Computed values

Calculations on CaNiAgGe (#129) with PET-OMat-S (machine-learned potential) yield a min. optical phonon freq. at Γ (imag. as negative) of 30.06 1/cm.
Calculations on BaS2O (#41) with DFT-PBEsol yield a ΔEf of -1.12 eV per atom.